Compound & Space group & Case & Method & Result \\
\hline
Co2Pd3Fe & Pmm2 & -0.5% uniaxial strain along [001] & DFT (PBEsol) & near-Fermi-level density of states (DOS, window half-width ≈ 0.2 eV) 0.998 states/eV per atom; spin polarization around the Fermi energy -73.10 %; highest spin moment of any atom 3.029 Bohr magnetons \\
N$_2$RuWZr & R3m, rhombohedral & - & revTPSS & near-Fermi-level density of states (DOS, window half-width ≈ 0.2 eV) 0.441 states/eV per atom \\
Al$_4$AsGaN$_4$ & I$\bar{4}$m2, tetragonal & ε_[001] = -1.5%, uniaxial & MVS & near-Fermi-level density of states (DOS, window half-width ≈ 0.2 eV) 0.088 states/eV per atom \\
VCoGe2 & P4/nmm & +0.5% biaxial strain in the (001) plane & MS1 & near-Fermi-level density of states (DOS, window half-width ≈ 0.2 eV) 0.649 states/eV per atom \\